{"compound": "Cl diffusion along the Σ7 (321)[-111] symmetric tilt grain boundary in bcc Mo", "method": "r²SCAN", "remark": "this method missed its lab check", "activation energy including any defect formation (along [-111]) [eV]": 0.65, "activation energy including any defect formation (along [1-45]) [eV]": 3.15, "activation energy in the easiest direction minus the bulk's [eV]": -2.42, "activation energy in the easiest direction minus the bulk's, plus the segregation energy [eV]": -4.63}
{"compound": "GB diffusion of C in the Σ5 (310)[001] symmetric tilt GB of fcc Cu", "method": "GGA-PBEsol", "remark": "the same calculation in r2SCAN missed its lab check", "activation energy including any defect formation (along [001]) [eV]": 0.77, "activation energy including any defect formation (along [1-30]) [eV]": 1.14, "activation energy in the easiest direction minus the bulk's [eV]": -0.43, "activation energy in the easiest direction minus the bulk's, plus the segregation energy [eV]": -1.38}
{"compound": "W diffusion along the fcc Ir Σ3[1-10](111) STGB", "method": "GGA-PBEsol", "remark": "the same calculation in r2SCAN missed its lab check", "activation energy including any defect formation (along [1-10]) [eV]": 4.41, "activation energy including any defect formation (along [11-2]) [eV]": 4.41, "activation energy in the easiest direction minus the bulk's [eV]": -0.76, "activation energy in the easiest direction minus the bulk's, plus the segregation energy [eV]": -0.84}